Computed values

With rev-vdW-DF2 on r2SCAN+rVV10 geometries, we obtain for one NH3 molecule on free-standing monolayer h-BN with a 16-atom hole (four rings, fused as in pyrene) whose 10 rim atoms each carry one H (the relaxed defect's two sides differ, and one is called the upper) (remark: r2SCAN+rVV10 missed its lab check on the few such cases measured; partly strain, at r2SCAN+rVV10's lattice constant; only a gas that has settled in a well meets a barrier) an energy relative to the free gas (at the transition state for passing through) of -0.27 eV.

With RPBE-D3(0) on r2SCAN+rVV10 geometries, we obtain for one Ne atom on free-standing monolayer 1H-WSe2 with one Se vacancy in the upper face (remark: r2SCAN+rVV10 missed its lab check on the few such cases measured; bonds of the sheet break open; new bonds form within the sheet; partly strain, at r2SCAN+rVV10's lattice constant) an energy relative to the free gas (at the transition state for passing through) of 7.40 eV, a barrier to pass through the sheet from its physisorption well on the upper side of 7.46 eV and a barrier from its well within the opening to the highest point of its way through of 4.41 eV.

Calculations on one Ar atom on free-standing monolayer 1H-MoS2 with a vacancy of one Mo and three of its S neighbours (cut from the upper face) with RPBE-D3(0) on r2SCAN+rVV10 geometries (remark: r2SCAN+rVV10 missed its lab check on the few such cases measured; the defect has reconstructed, with an atom moved to another site; partly strain, at r2SCAN+rVV10's lattice constant) yield an energy relative to the free gas (at the transition state for passing through) of 4.33 eV, a barrier to pass through the sheet from its physisorption well on the upper side of 4.43 eV and a barrier from its well within the opening to the highest point of its way through of 4.45 eV.